DFT results

Ag2CeTe4Tl2 (C2/m, no. 12) / r²SCAN+rVV10 / G: 15 GPa / elastic modulus (E): 40 GPa
CuGeAsTe (Pmn21) / r²SCAN+rVV10 / G: 30 GPa / elastic modulus (E): 79 GPa
NiSi4Ti4 (Pnma, no. 62) / r2SCAN meta-GGA / G: 108 GPa / elastic modulus (E): 265 GPa
AlMgPd (P6_3/mmc, no. 194) / r2SCAN meta-GGA / G: 42 GPa / elastic modulus (E): 112 GPa
GaSc3 (P6_3/mmc, no. 194) / r2SCAN meta-GGA / G: 42 GPa / elastic modulus (E): 105 GPa
B3LaO10Sr4 (Cm, no. 8) / r2SCAN meta-GGA / G: 33 GPa / elastic modulus (E): 87 GPa
CoAl2 (Fd-3m) / r2SCAN meta-GGA / G: 83 GPa / elastic modulus (E): 209 GPa
HfOsSb (F-43m) / r2SCAN meta-GGA / G: 58 GPa / elastic modulus (E): 156 GPa
Ba2Ge5O18Si3 (P-6, no. 174) / r2SCAN meta-GGA / G: 61 GPa / elastic modulus (E): 157 GPa
Ge2NiZr (P4/nmm, no. 129) / DFT (PBEsol) / G: 78 GPa / elastic modulus (E): 196 GPa
InMoO4 (Cmmm, no. 65) / r2SCAN meta-GGA / G: 87 GPa / elastic modulus (E): 229 GPa
GaGeLi (P6_3mc, no. 186) / r²SCAN+rVV10 / G: 48 GPa / elastic modulus (E): 116 GPa
Hf7O32WZr8 (I-42m, no. 121) / r2SCAN meta-GGA / G: 67 GPa / elastic modulus (E): 181 GPa
HfIrGe (Pnma) / r2SCAN meta-GGA / G: 96 GPa / elastic modulus (E): 250 GPa
N2SiY3 (P6_3/mmc, no. 194) / r2SCAN meta-GGA / G: 84 GPa / elastic modulus (E): 207 GPa
Cu2LiSe4Ta (P-42m, no. 111) / r2SCAN meta-GGA / G: 13 GPa / elastic modulus (E): 34 GPa